Ti3Sn2N5 in C2/m, No. 12, (100) facet, film thickness 5.0 Å | DFT (PBEsol) | density of states within about 0.2 eV of the Fermi energy 0.237 states/eV per atom
Pt3Pd2, (110) thin film, film thickness ~8 Å, {100}-oriented with respect to the parent cubic axes | r2SCAN meta-GGA | density of states within about 0.2 eV of the Fermi energy 1.611 states/eV per atom
Sc2RuPd in P4/mmm | r2SCAN meta-GGA | density of states within about 0.2 eV of the Fermi energy 0.275 states/eV per atom | average electron speed at the Fermi level 5.478 10⁵ m/s
B20 MnSi, (001) facet, film thickness 8.9 Å | DFT (PBEsol) | density of states within about 0.2 eV of the Fermi energy 0.570 states/eV per atom | electron spin polarization in an energy window around E_F -38.84 % | maximum local spin moment 2.708 Bohr magnetons